CsCaMnCl6 (space group No. 5), (100) surface plane, 6.9 Å film
functional: HSE12
calculated band-gap energy: 2.65 eV

palmierite-type strontium orthovanadate, Ta substitutional on vanadium, 1 in 4
functional: LAK
remark: doubtful: it includes the strain energy of another functional's geometry
substitution energy E_sub: -0.66 eV

cadmium diarsenide (space group No. 14), (001) surface plane, 4.1 Å film
functional: r2SCAN
surface formation energy: 0.42 J m⁻²

WAl, (001) film, about 11 Å thick, with Si for the outermost Al
functional: PBEsol
remark: doubtful
near-Fermi-level density of states (DOS, window half-width ≈ 0.2 eV): 0.548 states/eV per atom

Pd3Ga (space group P63/mmc)
functional: r2SCAN-L
calculated band-gap energy: 0.00 eV

SrAu2Zn2 (space group No. 139)
functional: r2SCAN
volume: 21.3 Å³ per atom

Ca3Au4Sn (space group R-3m), Pb substituting for Sn, 1 in 4
functional: PBEsol
near-Fermi-level density of states (DOS, window half-width ≈ 0.4 eV): 0.401 states/eV per atom

La4YSn3 (space group No. 140)
functional: TASK
near-Fermi-level density of states (DOS, window half-width ≈ 0.4 eV): 0.825 states/eV per atom

Hg2Zn2S3Se (space group No. 6), neutral S vacancy defect (site 2 of 3), 32-atom cell, from the pure elements
functional: MACE-MPA-0+D3(BJ) (machine-learned potential)
E_f: 2.40 eV

ZnAlAsS (space group No. 160), (11-20) surface plane, 5.9 Å film
functional: r2SCAN
surface formation energy: 0.71 J m⁻²

TaPtS2Se2 (space group No. 156)
functional: vdW-DF3-opt2
near-Fermi-level density of states (DOS, window half-width ≈ 0.4 eV): 0.313 states/eV per atom

Mg8SiSn3, film, in (111) orientation,, about 12 Å thick, with Zn for the outermost Mg
functional: HSE06
ionization energy: 4.52 eV

Mg2Rh2Zn (space group P4/mbm), neutral Mg interstitial, 40-atom cell, from the pure elements
functional: r2SCAN+SOC
remark: doubtful: it includes the strain energy of another functional's geometry
E_f: -0.22 eV

In3Ga2As3Sb2 (space group No. 22), Fe substitutional on Ga, 1 in 6
functional: HSE06
remark: doubtful: it includes the strain energy of another functional's geometry
substitution energy E_sub: 1.27 eV

MnIr2Al4 (space group R-3m)
functional: HSE06
calculated band-gap energy: 0.00 eV

Y6In2CO (space group No. 225)
functional: LDA
near-Fermi-level density of states (DOS, window half-width ≈ 0.4 eV): 0.412 states/eV per atom